At the r²SCAN+rVV10 level, Ag_5/4H-SiC(0001) with each topmost Si atom capped by one H (energetically preferred 3D or upright adsorption geometry) shows a shortest Ag-Ag distance within the cluster of 2.66 Å, a shortest distance to a surface H atom of 2.06 Å, a net Bader charge on the cluster of 0.03 e, a net Hirshfeld spin moment on the cluster of 0.8 μB and an adhesion energy against the free cluster frozen in this shape (positive if bound) of 0.92 eV.

According to transition-state theory on optB88-vdW//r²SCAN+rVV10, the reaction OH* + BuSH → SBu* + H2O (BuSH = butanethiol) on native-oxide model for ruthenium consisting of a disordered RuO₂ layer on Ru(0001) with 3.8 OH per square nanometre (in-plane cell area 1.57 nm², pressure of the gas 10 Pa) (remark: r2SCAN+rVV10 missed its lab check on sticking probabilities; its electronic state is in doubt; one patch of a glass that a learned potential made; other bonds change too) has a log10 of the net rate per site in s⁻¹, ignoring competing reactions (150 °C) of 2.4, a log10 of the net rate per site in s⁻¹, ignoring competing reactions (250 °C) of 4.0, a log10 of the net rate per site in s⁻¹, ignoring competing reactions (350 °C) of 3.7 and a log10 of the net rate per site in s⁻¹, ignoring competing reactions (450 °C) of 3.1.

According to r²SCAN-D4//ωB97X-D3(BJ), the reaction SFBr(g) + e⁻ → SF⁺(g) + Br⁻(g) + e⁻ (remark: not checked against measurements) has a thermochemical threshold energy at 0 K of 9.08 eV.

According to HSE06, a Fe atom occupying a Ga lattice site (FeGa) in GaN (charge 0, spin 5/2, about C3v symmetry, nucleus: Ga with 4 N at 1.94 to 1.95 Å, 3.19 Å from the atom with the most spin, mean of 6 alike) (remark: the isotropic part lacks core polarization) has a principal ⁶⁹Ga hyperfine value (smallest in size) of 4.92 MHz, a principal ⁶⁹Ga hyperfine value (middle in size) of 5.72 MHz and a principal ⁶⁹Ga hyperfine value (largest in size) of 8.14 MHz.

According to HSE06 on r²SCAN geometries, an O atom (bonded to 2 Ga and 1 Zn; 2.94 Å from the defect) at interstitial H (charge -1; as H on metal; nearest metals Ga at 1.7 Å, Zn at 1.7 Å, Zn at 3.4 Å, In at 3.6 Å and Zn at 3.6 Å) in a-InGaZnO₄ at a low density of 4.75 g/cm³ (remark: such values missed their lab check; a learned potential made the glass; usually not the lowest form at this charge; the sign means little, as η is near 1) has a quadrupole coupling C_Q of ¹⁷O of -4.63 MHz.

At the LC-ωPBE-D3(BJ)/SMD//B3LYP-D4 with no outer waters level, the aqueous conversion of [Ag(CN)(H2O)2] (distorted T-shaped, singlet, ligand bound by 1 C) to [Ag(CN)(H2O)] (linear, singlet, ligand bound by 1 C) (balanced by liquid water; ligand, in any protonation state: cyanide) (remark: not checked against measurements) shows a standard Gibbs energy change at 25 °C of -7.8 kJ/mol.

According to LDA, Si-substituted anatase TiO₂ (1 Si on Ti sites per 8 formula units) ((001) film at -2% biaxial strain, space group P2, the ideal anatase cell's axes a ≤ b) (remark: not checked against measurements) has a lattice constant a of 3.627 Å, a lattice constant b of 3.627 Å, a lattice constant c of 9.680 Å, a volume per formula unit of 31.82 Å³ and a largest deviation of a cell angle from 90° of 0.9 degrees.

At the r²SCAN on HSE06 geometries level, Ti on Si's site next to a vacancy of N in β-Si3N4 [P63/m] (charge 0, spin 1/2, on the N site with 3 Si at a mean 1.73 Å, about Cs symmetry, nucleus: Si with 3 N at 1.75 Å, 2.77 Å from the atom with the most spin) (remark: the isotropic part lacks core polarization) shows an isotropic ²⁹Si hyperfine coupling a of -178 MHz and an axial ²⁹Si hyperfine coupling b (A∥ = a + 2b) of -12.6 MHz.

At the r²SCAN+rVV10 level, polar orthorhombic (Pca21) ZrO2 with Cr on 12.5% of the cation sites and compensating vacancies on 3.12% of the O sites (stress-free, one quasi-random Zr28Cr4O62 cell, uniform polarization reversal through the tetragonal structure) (remark: not checked against measurements; the tetragonal structure is distorted) shows a switching barrier of 82.0 meV per formula unit, an energy of the reversed state relative to the start, with the dopants left in place of 38.2 meV per formula unit and a spontaneous polarization (half the charge switched along c) of 38.3 μC/cm².

At the r²SCAN on r²SCAN+rVV10 geometries level, the reaction Si-C + H2O → Si-OH + H-C of one molecule with one Si-C bond in amorphous SiBCN with 8% H (modelled as Si28B24N54C8H10) (lowest found in a search over such bonds) (remark: barely checked against measurements; the glass is a bond-switching model; this glass's gap and easiest reactions may be those of defects; probably about 0.2 eV too low, to judge by coupled cluster on molecules; the molecule may have easier ways to react; a higher saddle may lie on the way) shows a transition-state energy (relative to the free gas and the empty glass) of -0.16 eV.

At the rev-vdW-DF2//r²SCAN+rVV10 level, the etch step (*Si)2(*SiF)SiF + HF(g) → (*Si)(*SiF)SiF2 + *SiH (HF breaking the Si-Si back bond; biaxially strained by +2%) on Si(100)-(2×1), with one F on each dimer atom (1.23 nm² cell) (remark: not checked against measurements) shows an adsorption energy before reaction (negative if bound) of -0.37 eV and a reaction energy (from the separated reactants to the product) of -0.74 eV.

At the r²SCAN+rVV10 level, hydroxylated α-Al2O3(0001), with 15.3 bridging OH per nm², after adsorbing 2.9 HF per nm² (1.37 nm² cell) (remark: a rebuilt layer, which a real surface needn't reach; from a provisional projection) shows a mean ICOHP of the intact back bonds to O before the modification (surface Al bonded to 1 F of the added atoms) of -4.78 eV and a mean ICOHP of the intact back bonds to O after the modification (surface Al bonded to 1 F of the added atoms) of -4.91 eV.

At the r²SCAN+rVV10 level, an O atom (in Cl3MoO; bonded to Mo, and to Al of the surface) of reacted MoOCl4 (split into Cl3MoO (on Al and Ru) and Cl (on Al and Ru)) on clean RuAl(110) (at a coverage of 1.00/nm²) (remark: other products may be lower) shows a bond length O-Mo of 1.79 Å, a bond length O-Al (to the surface) of 1.92 Å and a height above the adsorbate-free surface's top heavy atom of 1.9 Å.

According to r2SCAN, Mo in an interstitial position (Moᵢ) in monoclinic HfO₂ [P2₁/c] (at the global minimum of its migration energy profile) (remark: a rival form or path lies close; the supercell may bias an open shell's anisotropy; not checked against measurements) has a lowest principal value of the elastic dipole (positive if it expands the crystal) (charge +2, Fermi level at the valence band top) of -3.4 eV, a middle principal value of the elastic dipole (positive if it expands the crystal) (charge +2, Fermi level at the valence band top) of 14.4 eV and a highest principal value of the elastic dipole (positive if it expands the crystal) (charge +2, Fermi level at the valence band top) of 22.6 eV.

According to rev-vdW-DF2, AlHBr* → AlBr* + H* on the Al-terminated Al₃Ta(110) surface (remark: this method puts whole depositions too far uphill; the surface itself rearranges) has a reaction energy (each species adsorbed separately) of 0.58 eV.

At the r²SCAN ΔSCF on HSE06 geometries level, an N atom (bonded to 1 Al at 1.87 Å and 3 Ga at 1.94 to 1.97 Å; 3.3 Å from the defect's centre; 6.1 Å into the Al0.25Ga0.75N from the interface at the N face (000-1) of Al0.25Ga0.75N) at an N vacancy (charge 0; spin moment 1 μB; 6.1 Å into the Al0.25Ga0.75N from the interface at the N face (000-1) of Al0.25Ga0.75N) in a stack of Al₂O₃-covered Al₀.₂₅Ga₀.₇₅N(0001) (remark: atoms' shifts narrowly missed their lab check; one small model of the interface; the glass has partly ordered; the mean of any spin-split line) shows a core-level N 1s binding-energy shift (relative to the same atom without the defect) of -0.29 eV.

According to harmonic transition-state theory on RPBE//rev-vdW-DF2, the reaction Nb(Cp)* → Nb* + (Cp)* on Si-terminated NbSi2(10-12) (remark: a much lower path may exist; DFT didn't follow the whole path) has a log10 of the forward rate constant in s⁻¹ (200 °C) of -21.2, a log10 of the forward rate constant in s⁻¹ (300 °C) of -15.2 and a log10 of the forward rate constant in s⁻¹ (400 °C) of -11.1.

According to PBEsol, anatase TiO2 with 4 Hf for Ti in 8 formula units (one quasi-random cell, stress-free, space group P21, the ideal anatase cell's axes a ≤ b) (remark: not checked against measurements; includes local shifts around the defects) has a mean polar displacement of Ti along a of 0.034 Å, a mean polar displacement of Ti along b of 0.034 Å and a mean polar displacement of Ti along c of 0.000 Å.

According to scalar-relativistic CCSD(T), the magnesium–cobalt neutral-atom pair in isolation (energies in the center-of-mass system, collision at zero impact parameter, lowest state found) (remark: not checked against measurements; less sure, as one determinant describes the pair poorly) has a distance of closest approach (at 10 eV) of 1.404 Å and a distance of closest approach (at 30 eV) of 1.124 Å.

According to ωB97M-V without VV10//ωB97X-D3(BJ), gaseous GeHMe2 (name: hydridodimethylgermanium) (remark: not checked against measurements) has a mean static electronic polarizability of 9.31 Å³.

According to RPBE//rev-vdW-DF2, the reaction TiCl4(g) + 13/3 Al(CH3)3(g) + 13/2 H2(g) → Al3Ti(s) + 4/3 AlCl3(g) + 13 CH4(g) (remark: this method missed its lab check, putting depositions too far uphill) has an electronic reaction energy of -9.87 eV, a reaction free energy with each gas at 1 bar (200 °C) of -8.98 eV, a reaction free energy with each gas at 1 bar (300 °C) of -9.02 eV and a reaction free energy with each gas at 1 bar (400 °C) of -9.01 eV.

According to rev-vdW-DF2//r²SCAN+rVV10, the reaction O-H* + Hf(NMe2)4 → O-Hf(NMe2)3* + HNMe2 (Hf(NMe2)4 = tetrakis(dimethylamido)hafnium) at a full inhibitor layer of ethanol (bound by EtOH + OH* → C2H5O* + H2O; 3.4 per nm²) on amorphous MoO3 with 4.1 OH per nm² (a model of molybdenum's native oxide) (1.46 nm² cell) (remark: not checked against measurements; a structure isn't fully relaxed; may be too low, as electrons probably enter the slab's coarsely sampled conduction band; one patch of a glass that a learned potential made) has a reaction energy (from the separated reactants to the adsorbed products) of -2.35 eV.

According to r²SCAN+rVV10, a Pca2_1 Hf₀.₅Zr₀.₅O₂ (111) slab in vacuum (8 cation layers) (spontaneous polarization along c, Hf/Zr/Hf/Zr plane sequence, 1 OH⁻/45 Å² added to the + face, 1 H⁺/45 Å² to the − face) (remark: not checked against measurements) has a mean cation Bader charge in cation layer 1 (counted from the polarization's positive face) of 2.65 e, a mean cation Bader charge in cation layer 2 (counted from the polarization's positive face) of 2.67 e, a mean cation Bader charge in cation layer 3 (counted from the polarization's positive face) of 2.67 e, a mean cation Bader charge in cation layer 4 (counted from the polarization's positive face) of 2.67 e, a mean cation Bader charge in cation layer 5 (counted from the polarization's positive face) of 2.67 e and a mean cation Bader charge in cation layer 6 (counted from the polarization's positive face) of 2.67 e.

According to CCSD(T)//ωB97X-D3(BJ), the reaction of Ga(C₂H₅)₃ with Si₂H₆ to form Ga(C₂H₅)₂(SiH₃) and SiH₃CH₂CH₃ in the gas phase (remark: not checked against measurements) has a reaction enthalpy at 298 K of -23.5 kJ/mol.

According to ωB97M-V/SMD//B3LYP-D4, the hydrolytic cleavage in water of the silicon–fluorine bond on a halogen-etched silicon surface modeled as a SiH₂(SiH₃)–F cluster (associative reaction in pure water with 3 more waters included explicitly) (remark: this method missed its lab check; no saddle was found, so a constrained structure stands in for it) has a Gibbs energy of the first transition state relative to the separated reactants (Si-O forms, 25 °C) of 22.5 kJ/mol.

At the r²SCAN ΔSCF level, a Li atom occupying an In lattice site (LiIn) in c-In₂O₃ (charge 0, on the In site with 6 O at 2.13 to 2.23 Å, atom: Li with 6 O at 2.10 to 2.24 Å, part of the defect) (remark: such values missed their lab check, which had only other elements) shows a core-level Li 1s binding-energy shift (relative to Li on In's site at charge -2) of 0.56 eV, an initial-state part of the Li 1s shift (relative to Li on In's site at charge -2) of 0.63 eV and a final-state (screening) part of the Li 1s shift (relative to Li on In's site at charge -2) of -0.07 eV.

According to transition-state theory on RPBE with r²SCAN+rVV10's prefactor, the Mo monomer on Cu(111) with a quarter of the first-layer atoms replaced by Ga (remark: not checked against measurements; the added element's arrangement is assumed) has a rate per path of hopping in the easiest direction (25 °C) of 3.1e+10 s⁻¹.

At the ωB97M-V//ωB97X-D3(BJ) level, the gas-phase dissociative electron attachment e⁻ + Nb(O)Me2 → Nb(O)Me⁻ + CH3 (remark: not checked against measurements; a ground state's spin is unsure) shows a thermochemical threshold energy at 0 K of 2.01 eV.

According to r²SCAN+rVV10, antipolar orthorhombic (Pbca) Hf0.5Zr0.5O2 (clamped to the polar phase's (111) plane at +1% biaxial strain, in its own lowest orientation, one quasi-random Hf16Zr16O64 cell) has an effective coordination number of Hf of 6.9, a mean bond length of Hf of 2.145 Å, an effective coordination number of Zr of 6.8, a mean bond length of Zr of 2.157 Å, an effective coordination number of O of 3.5 and a mean bond length of O of 2.149 Å.

At the r²SCAN+rVV10 level, Hf₀.₅Zr₀.₅O₂, tetragonal, S.G. P42/nmc, 6.25% of cation sites occupied by Ge (polar-phase (111) in-plane lattice, ε∥ = -2%, this phase in its lowest-energy epitaxial orientation, single quasirandom Hf₁₅Zr₁₅Ge₂O₆₄ supercell) (remark: this method missed its lab check; the tetragonal cell is distorted, and is tetragonal only on average) shows a mean static permittivity (at fixed strain) of 31.8, a static permittivity normal to the film (at fixed strain, with its fourfold axis at about 55° to the film's normal) of 34.8, a lowest principal static permittivity (at fixed strain) of 18.6, a middle principal static permittivity (at fixed strain) of 34.2 and a highest principal static permittivity (at fixed strain) of 42.6.

At the rev-vdW-DF2//r²SCAN+rVV10 level, the removal of one surface atom as GeH4(g) on H-adsorbed Ge(100) (θ = 6.3 H/nm², clean starting surface: p(2×2), buckled dimers) (simulation cell with a 1.28 nm² cross-section parallel to the surface) (remark: not checked against measurements; an upper bound) shows a removal energy (at the easiest site found, with any ligands taken from the surface) of 3.40 eV.

At the TASK level, Mg substituting for In, with H added, near the a-Al₂O₃/a-In₃GaZn₂O₈ interface (z = 2.4 Å into amorphous In₃GaZn₂O₈, with z = 0 at interface 1) (remark: one site in one model; one charge is only metastable; the glass itself may hold the carrier; the same calculation in HSE06 missed its lab check) shows a transition level above valence band of amorphous In3GaZn2O8 (+2/0) of -0.24 eV and a transition level above valence band of amorphous In3GaZn2O8 (+1/0) of -0.63 eV.